1. HF-induced splitting of the Si–N bond in a water-solvated silicon nitride cluster (SiF3-N(SiH3)2), with 2 extra explicit water molecules and 1 M etchant, via an associative route: ωB97M-V/SMD//B3LYP-D4 (remark: this method missed its lab check) ΔG(separated reactants → reactant complex) at 25 °C 27.6 kJ/mol, Gibbs free energy of the first transition state (Si-F bond formation and H transfer) relative to the separated reactants at 25 °C 32.2 kJ/mol, Gibbs free energy of the first intermediate (adduct) relative to the separated reactants at 25 °C 10.2 kJ/mol, ΔG(TS2, 2 H transfers) vs. separated reactants at 25 °C 27.9 kJ/mol, second-intermediate free energy referenced to the free reactants (adduct, 25 °C) 0.5 kJ/mol, ΔG(isolated reactants → TS3) at 25 °C with the Si-O bond forming in TS3 11.5 kJ/mol